First-principles data

Formula  Symmetry  Case  Functional  Remark  Result
amorphous Si₂N₂O (NH₂: 1.7 nm⁻², OH: 3.4 nm⁻², NH: 3.4 nm⁻²)  -  surface O atom (bonded to Si, and to Al of the adsorbate; accepting an H bond from N; 0.4 Å below the adsorbate-free surface's top heavy atom) beside intact adsorbed AlCl3, 0.85 nm⁻² coverage  PBEsol ΔSCF on r2SCAN+rVV10 geometries  its lab check passed, but had no case like this; one small patch, and a learned potential made the glass; the surface is metastable, as it has a lower form; a bond of the surface opens  O 1s BE (vs. E_vac of the adsorbate-free surface, one-point calibration to experiment) 535.85 eV; O 1s core-level shift with respect to the substrate line -0.49 eV
gas-phase dissociation SiEt(NMe2)2⁺ → SiEt(NMe2) + NMe2⁺ (rearranged)  -  -  ωB97M-V//ωB97X-D3(BJ)  not checked against measurements  dissociation energy at 0 K 2.91 eV
SiOₓ (amorphous, x = 1.5, cell formula Si₄₄O₆₆)  -  reaction Si-O + NH3 → Si-NH2 + H-O of one molecule with one Si-O bond, for one 1.63 Å Si–O bond selected for low product energy, attacked Si coordinated by 4 O, leaving O by 2 Si, Si–O–Si angle 153°  transition-state theory on r2SCAN+rVV10  not checked against measurements; the glass is a bond-switching model; may be several orders of magnitude too high; no tunnelling or back reaction  log10 of the reaction rate constant k in s⁻¹ at 25 °C, starting from the molecular precursor state beside the bond -7.6; log10(r/s⁻¹) for the per-bond rate r at 25 °C and an equilibrium gas pressure of 1 bar -9.6
the reaction Al(CH3)2ClI* + Cu* → Al(CH3)ClI* + Cu(CH3)* on Al/Cu-terminated η2-CuAl(001) (axes b < c < a)  -  -  harmonic transition-state theory on RPBE//rev-vdW-DF2  -  log10 of the site-normalized forward rate constant in s⁻¹ at unit coverages, 200 °C -0.8; log10 of the site-normalized forward rate constant in s⁻¹ at unit coverages, 300 °C 1.5; log10 of the site-normalized forward rate constant in s⁻¹ at unit coverages, 400 °C 3.1; log10 of the reverse rate constant in s⁻¹ at 300 °C, per site at unit coverages -2.8
ferroelectric orthorhombic hafnia  -  complex formed by a La dopant on a Hf site and a La dopant on a Hf site, charge -1, spin 1/2, about C1 symmetry, nucleus: Hf with 7 O at 1.99 to 2.23 Å, 2.2 Å from the atom with the most spin  PBEsol on HSE06 geometries  this charge is never the stable one; the defect's images may have set the spin's place; the electron may be partly the host's own; the isotropic part lacks core polarization  ¹⁷⁷Hf Fermi contact hyperfine interaction -18.2 MHz; ¹⁷⁷Hf anisotropic hyperfine parameter b (A∥ = a + 2b) -0.44 MHz
the gas-phase protolysis SiH2FN(CH3)2 + HF → SiHF2N(CH3)2 + H2  -  -  PW6B95-D3(BJ)//ωB97X-D3(BJ)  the same calculation in ωB97M-V missed its lab check on activation energies  activation enthalpy at 298 K relative to the separated reactants on the singlet surface 94.7 kJ/mol
alpha-Al2O3  R-3c  interstitial Ag, charge +1, atom: O with 4 Al at 1.89 to 2.12 Å and 1 Ag at 2.18 Å, 2.2 Å from the defect  r2SCAN ΔSCF  such values missed their lab check; metastable, as the same atoms form a lower defect  O 1s binding energy shift with respect to the pristine bulk 0.14 eV; O 1s BE shift due to initial-state effects, relative to the perfect lattice 0.65 eV; screening contribution to the O 1s binding-energy shift with respect to the pristine crystal -0.51 eV
interstitial Ta in amorphous W₃₉Si₂₃N₃₈  -  initially placed in the largest voids and relaxed, averaged over sites  DFT-r2SCAN  a learned potential made the glass  Bader charge of Ta at its equilibrium site 1.79 e; atoms-in-molecules (AIM) volume of Ta at its stable site 13.0 Å³; on-site magnetic moment of tantalum in its relaxed configuration 0 μ_B; nearest-neighbor distance of Ta in the relaxed structure 2.07 angstrom
4H-silicon carbide  -  complex formed by a Cl dopant on a C site and a C-on-Si antisite defect, at the hexagonal C site and the quasi-cubic Si site, total magnetic moment 1 μB (charge +2) and 0 μB (charge +1), metastable state of charge +2  DD-r2SCAN  such barriers missed their lab check, and real ones can be far lower  classical hole trapping barrier from configuration-coordinate potential energy curves, defect charge +1 before capture 0.52 eV; Marcus barrier for hole capture in charge state +1 1.00 eV
adsorbed CH₃CH(CH₃)NH on Ni–Si-terminated NiSi(010) (lattice constants ordered b < a < c)  -  -  rev-vdW-DF2  this method missed its lab check  formation energy relative to CH₄(g), NH₃(g) and H₂(g) 0.68 eV
(100) LiF surface  -  ligand transfer F* + SiCl3(CH3) → Cl* + SiFCl2(CH3), which hands Cl to a top Li atom (originally bonded to 5 F), surface unit cell of 1.18 nm²  transition-state theory on HSE06-D3(BJ)//r2SCAN+rVV10  r2SCAN+rVV10 missed its lab check on barriers; a lower path may exist; the products lie above the transition state  log10(rate/s⁻¹) per free site, from the gas at 1 Torr and 150 °C -3.3; log10(rate/s⁻¹) per free site, from the gas at 1 Torr and 250 °C -2.4; log10(rate/s⁻¹) per free site, from the gas at 1 Torr and 350 °C -1.8; log10(k/s⁻¹) from the adsorbed state at 150 °C 1.2; log10(k/s⁻¹) from the adsorbed state at 250 °C 3.3; log10(k/s⁻¹) from the adsorbed state at 350 °C 4.8
second TS for breaking the Ta-O bond of TaO(OH)₂-OTaO(OH)₂ (model cluster for Ta₂O₅) by H₂O₂ in water without O-O scission  -  3 further explicit waters, etchant at 1 mol/L, a path on which the metal first binds the new group; at this point: H transfer  B3LYP-D4/C-PCM  -  magnitude of the imaginary wavenumber 519 cm-1
gaseous YCl2(NMe2)  -  name: dichloro(dimethylamido)yttrium  G0W0@ωB97X-D3(BJ)//ωB97X-D3(BJ)  not checked against measurements  binding energy of occupied level 7 counted down from the HOMO, degenerate levels counted once 12.3 eV; binding energy of occupied level 8 counted down from the HOMO, degenerate levels counted once 13.4 eV; binding energy of occupied level 9 counted down from the HOMO, degenerate levels counted once 14.2 eV; binding energy of occupied level 10 counted down from the HOMO, degenerate levels counted once 15.3 eV; binding energy of occupied level 11 counted down from the HOMO, degenerate levels counted once 15.9 eV; binding energy of occupied level 12 counted down from the HOMO, degenerate levels counted once 20.1 eV
reaction AlI3* → AlI2* + I* on Al-terminated γ-TiAl(110) precovered with 17.5 Al per nm²  -  1.37 nm² surface supercell  harmonic transition-state theory on rev-vdW-DF2  this method missed its lab check on clean surfaces' barriers; may be too fast, as any rise to the separated fragments isn't counted  lg(k_fwd/s⁻¹) at 200 °C 10.6; lg(k_fwd/s⁻¹) at 300 °C 10.9; lg(k_fwd/s⁻¹) at 400 °C 11.2; log₁₀ of the surface reaction probability per collision from the gas phase at 300 °C 0.0
Cu  Fm-3m  Mn-Ti pair (Mn on Cu's site and Ti on Cu's site), 108-site supercell  RPBE on rescaled r2SCAN geometries  the same calculation in r2SCAN missed its lab check on indium's pairs in Cu and Ag  Eb of the most stable configuration found (Eb > 0 for attraction) 0.044 eV
gaseous Ni(MeCp)(OH)  -  name: hydroxo(methylcyclopentadienyl)nickel  binary-encounter-Bethe (BEB) theory on G0W0 levels//ωB97X-D3(BJ)  not checked against measurements  σ_max (total electron-impact ionization) 19.7 Å²; peak position of the electron-impact ionization cross section 86 eV
amorphous In-Ga oxide (In:Ga = 1:1)  -  Ga atom (bonded to 5 O; 3.17 Å from the defect) at interstitial H (charge -1; as H on metal; nearest metals Ga at 1.5 Å, In at 2.3 Å, Ga at 3.2 Å, In at 3.3 Å and Ga at 3.3 Å)  DFT-r2SCAN  such values missed their lab check; a learned potential made the glass; usually not the lowest form at this charge  gallium-71 quadrupolar coupling C_Q -19.1 MHz; quadrupole asymmetry parameter η 0.24
adsorbed Cl atom on RuAl(110) with mixed Al–Ru termination  -  -  rev-vdW-DF2  this method missed its lab check  adsorption energy E_ads (negative = bound) -3.70 eV; formation energy relative to HCl(g) and H₂(g) -1.42 eV
amorphous In-Zn-O with In:Zn = 5:1  -  Zn atom (neighbours O at 1.93, 2.02 and 2.08 Å; H at 1.73 Å; nearest metal In at 3.09 Å; 1.73 Å from the defect) at an O vacancy holding one H (charge +1; as H on metal; the missing O was bonded to 2 In and 2 Zn; nearest metals Zn at 1.9 Å, In at 2.2 Å, In at 2.3 Å, Zn at 2.7 Å and In at 3.8 Å)  LAK on r2SCAN geometries  such values missed their lab check; a learned potential made the glass  ⁶⁷Zn NMR quadrupolar coupling parameter C_Q -12.9 MHz; quadrupole asymmetry parameter η 0.17
a-SiO₂ at a surface coverage of 4.1 OH/nm²  -  reaction O-H* + O-Sn(iPr)(NMe2)2* → (O)2Sn(iPr)(NMe2)* + HNMe2 (later ligand exchange; following O-H* + Sn(iPr)(NMe2)3 → O-Sn(iPr)(NMe2)2* + HNMe2; the grafted Sn is bonded to one O of the surface), 1.45 nm² surface cell  HSE06-D3(BJ)//r2SCAN+rVV10 with a CCSD(T) cluster correction  r2SCAN+rVV10 missed its lab check on barriers; may be largely strain; one patch of a glass that a learned potential made  energy barrier 0.26 eV; reverse barrier height measured from the adsorbed product state 0.48 eV; overall activation energy (maximum energy increase from any state to any later state, including desorption) 0.74 eV
Ga₂O₃ in the amorphous state  -  Ga atom (bonded to 4 O; 3.20 Å from the defect) at interstitial H (charge -1; as a hydroxyl; nearest metals Ga at 2.5 Å, Ga at 2.5 Å, Ga at 2.7 Å, Ga at 3.2 Å and Ga at 3.2 Å)  LAK on r2SCAN geometries  such values missed their lab check; a learned potential made the glass; metals trap two of the electrons  gallium-71 quadrupolar coupling C_Q -16.3 MHz
F-terminated Ge(111) with one F per top-layer Ge atom  -  etch step (*Ge)3GeF + Cl2(g) → (*Ge)2GeClF + *GeCl (Cl2 breaking the Ge-Ge back bond), surface unit cell of 1.25 nm²  r2SCAN+rVV10  a ligand bridges two atoms, which the equation doesn't show; other bonds change too  zero-point energy correction to the reaction energy, from separated reactants to product 0.02 eV
IrSi  Pnma  W migration by the interstitial mechanism, axes b < a < c  RPBE on r2SCAN geometries  not checked against measurements  activation energy for migration in the [010] direction 1.45 eV; barrier to migration parallel to the (100) plane 1.46 eV; 3D migration barrier 1.51 eV; dissolution energy of W at the rate-limiting saddle point (reference: bulk tungsten) 4.65 eV
anatase TiO2 with 1 Zn for Ti and 2 F for O in 16 formula units  -  lowest arrangement found, stress-free, space group P-4m2, the ideal anatase cell's axes a ≤ b, single domain at 0 K and fixed strain  r2SCAN+rVV10 with PBEsol's Born charges and ε∞  this method missed its lab check  large-signal permittivity along b over ±1 MV/cm 53.2; b-axis polarization induced by an electric field of 1 MV/cm 4.62 μC/cm2; energy-storage density W at E = 1 MV/cm (E ∥ b) 2.31 J/cm³